Calculated properties

| Crystal | Symmetry | Theory | Result |
|---|---|---|---|
| Th3Ni3Sb4 | R3m | hybrid DFT (HSE06) | calculated band gap 0.10 eV |
| triclinic MnMgO4 | P-1, no. 2 | DFT (r2SCAN) | shear modulus 39 GPa; Young's modulus 96 GPa |
| trigonal Ba6BiAlB6O18 | P-3m1, no. 164 | r2SCAN+rVV10 | formation energy -2.90 eV/atom |
| trigonal AlSiTe3 | P-31m, no. 162 | r2SCAN+rVV10 | formation energy -0.32 eV/atom |